Simulation summary

According to r2SCAN+SOC, PbZn3SeSTe2 [Cm] has a V/N of 27.3 Å^3/atom.